Simulation summary

formula; system; method; remark; isotropic ¹⁷O hyperfine coupling [MHz]; principal ¹⁷O hyperfine value (smallest in size) [MHz]; principal ¹⁷O hyperfine value (middle in size) [MHz]; principal ¹⁷O hyperfine value (largest in size) [MHz]
amorphous In-Ga-Zn oxide (In:Ga:Zn = 5:1:6); "O atom (neighbours In at 2.12 Å (which has 4 O), In at 2.26 Å (4 O), In at 2.30 Å (6 O), In at 2.43 Å (6 O); 2.53 Å from the defect) at an O vacancy holding one H (charge 0; as H on metal; the missing O was bonded to 2 In and 2 Zn; nearest metals Zn at 1.9 Å, In at 2.0 Å, In at 2.0 Å, Zn at 2.3 Å and Zn at 3.1 Å)"; LAK on r²SCAN geometries; "not checked against measurements; a learned potential made the glass; it may ionize in a larger cell; this form is never the stable one in HSE06"; -39.1; -29.3; -29.6; -58.3
gallium zinc oxide (amorphous, 5 Ga per 1 Zn); "O atom (neighbours Ga at 1.78 Å (which has 4 O), Ga at 1.82 Å (4 O); 2.51 Å from the defect) at an O vacancy with two H 3.8 and 4.0 Å away (charge +1; as unbonded H and H on metal; the missing O was bonded to 3 Ga; the metals nearest to the vacant site are Ga at 1.7 Å, Ga at 2.1 Å, Ga at 2.5 Å, Ga at 3.0 Å and Ga at 3.4 Å)"; r²SCAN; "a learned potential made the glass; this form is never the stable one in HSE06"; -10.5; 2.7; 3.3; -37.6
low-density amorphous structure of InGaZnO₄ at 5.53 grams per cubic centimetre; "O atom (neighbours In at 2.05 Å (which has 5 O), In at 2.05 Å (4 O), In at 2.19 Å (6 O); 3.08 Å from the defect) at an O vacancy with one H 2.4 Å away (charge 0; as H on metal; the missing O was bonded to 2 In and 1 Zn; the metals nearest to the vacant site are In at 1.9 Å, In at 2.3 Å, Zn at 2.4 Å, In at 3.2 Å and Zn at 3.3 Å)"; LAK on r²SCAN geometries; "not checked against measurements; a learned potential made the glass; this form is never the stable one in HSE06"; -38.1; -22.7; -23.7; -67.9
amorphous Ga-Zn oxide (Ga:Zn = 1:2); "O atom (neighbours Zn at 1.90 Å (which has 4 O), Zn at 1.96 Å (4 O), Zn at 1.96 Å (4 O); 5.65 Å from the defect) at an O vacancy holding one H (charge 0; as H on metal; the missing O was bonded to 2 Ga and 1 Zn; nearest metals Zn at 1.6 Å, Ga at 2.0 Å, Ga at 2.6 Å, Ga at 3.2 Å and Zn at 3.2 Å)"; r²SCAN; "not checked against measurements; a learned potential made the glass; it may ionize in a larger cell; this form is never the stable one in HSE06"; -48.6; -38.6; -38.7; -68.4
amorphous In-Ga-Zn oxide (In:Ga:Zn = 1:4:1); "O atom (neighbours Ga at 1.82 Å (which has 5 O), Zn at 1.90 Å (4 O), In at 2.12 Å (6 O); 4.23 Å from the defect) at an O vacancy holding one H (charge 0; as H on metal; the missing O was bonded to 3 Ga and 1 Zn; nearest metals Ga at 1.7 Å, Ga at 1.9 Å, Ga at 2.5 Å, Zn at 2.7 Å and Ga at 3.6 Å)"; LAK on r²SCAN geometries; "not checked against measurements; a learned potential made the glass; it may ionize in a larger cell; this form is never the stable one in HSE06"; -86.0; -76.0; -76.0; -105
amorphous In-Ga-Zn oxide (In:Ga:Zn = 1:1:4); "O atom (neighbours Zn at 1.90 Å (which has 4 O), Zn at 1.95 Å (4 O), Zn at 1.97 Å (4 O), Zn at 2.10 Å (4 O); 3.32 Å from the defect) at an O vacancy with one H 2.2 Å away (charge 0; as H on metal; the missing O was bonded to 4 Zn; the metals nearest to the vacant site are Zn at 1.5 Å, Zn at 2.3 Å, Zn at 2.9 Å, Zn at 3.1 Å and Zn at 3.2 Å)"; LAK on r²SCAN geometries; "not checked against measurements; a learned potential made the glass; it may ionize in a larger cell; this form is never the stable one in HSE06"; -45.8; -39.4; -39.5; -58.3